formula  symmetry  system  functional  volume per atom [A^3/atom]
Cu3 Fe1 S4  I-42m  -  r²SCAN  17.6
WMoNiP3  C2/m  -  r²SCAN  14.0
NaCu5Br12  P-1  -  r²SCAN+rVV10  25.7
Na3 S8 Sn4  C2/m  -  r²SCAN+rVV10  22.8
CaY2O4  Fd-3m  -  HSEsol  15.4
ScTaC  P-3m1  -  r²SCAN  15.4
Rh2Be2Zn  P4/mbm  -  r²SCAN  11.1
N1 W16  P4/mmm  ISPIN = 1  r²SCAN  15.4